DFT results

orthorhombic Cs₃RbPd₂Bi₂As₂ [Amm2] / DFT (PBE) / mean distance from Rb to its 2 nearest neighbours: 3.568 Å